First-principles data

1. gaseous W(tBu)Cl5, name: (tert-butyl)pentachlorotungsten: ωB97M-V//ωB97X-D3(BJ) cation energy change on optimisation from the neutral molecule's geometry (cation isomerises) -2.86 eV, ΔE_relax (anion, neutral geometry → anion geometry) -0.34 eV
2. gaseous Se(iPr)2, name: diisopropylselenium: ωB97M-V//ωB97X-D3(BJ) E(cation, optimized) − E(cation, neutral geometry) -0.06 eV